DFT results

When WC-type RuB is calculated with r²SCAN, the position of the strongest Raman peak above 50 cm⁻¹ is 543 cm-1 and the maximum zone-center phonon frequency without the nonanalytic correction is 543 cm-1.

We ran r²SCAN on K2NiH5 in P4/mmm and found that its position of the strongest Raman peak above 50 cm⁻¹ is 1924 cm-1, its Raman efficiency of the most intense line above 50 cm⁻¹ is 335.0 10⁻⁹ per cm and steradian, its total Raman dS/dΩ (non-LO modes with ω > 50 cm⁻¹) is 912.3 10⁻⁹ per cm and steradian, its integrated intensity of the strongest Raman mode normalized to the total spectral area is 37 % and its maximum zone-center phonon frequency without the nonanalytic correction is 1977 cm-1.